Calculated properties

* amorphous InGaZnO4, O atom (bonded to 2 In, 1 Ga and 1 Zn; 3.01 Å from the defect) at an O vacancy holding one H (charge +1; as H on metal; the missing O was bonded to 2 In and 1 Zn; nearest metals In at 2.1 Å, In at 2.1 Å, Zn at 2.3 Å, Ga at 2.9 Å and Zn at 3.1 Å): LAK on r²SCAN geometries (remark: such values missed their lab check; a learned potential made the glass; the structure isn't a minimum in HSE06; the sign means little, as η is near 1) ¹⁷O C_Q -2.43 MHz